At the PBEsol level, URh2Ge2 (P4/nmm) (remark: not the ground state) shows an electronic DOS in a window of about ±0.2 eV centered on the Fermi energy of 1.917 states/eV per atom, a spin polarization ratio near the Fermi energy of 64.50 % and a maximum atom-resolved spin moment of 1.867 Bohr magnetons. According to SevenNet-l3i5 (machine-learned potential), KAgHgS2 (C2/m) has a G_VRH of 6.05 GPa, a Young's modulus (Voigt–Reuss–Hill average) of 16.66 GPa, a Poisson's ratio (Voigt–Reuss–Hill average) of 0.378, a longitudinal acoustic velocity (polycrystalline average) of 2.534 km s⁻¹, a polycrystalline shear wave velocity of 1.123 km s⁻¹ and a θ_D from the mean sound velocity of 123.5 K. At the WC level, U2Ir2Ga (P4/mbm) shows a magnetic moment per atom of 0.2 μB/atom. According to HSE06, AgTmS2 (R-3m) (cell parameters taken from KTmS2) (remark: doubtful: the cells may be in different spin or electronic states, so their differences needn't come from the stated change) has a magnetic moment per atom of 0.5 μB/atom.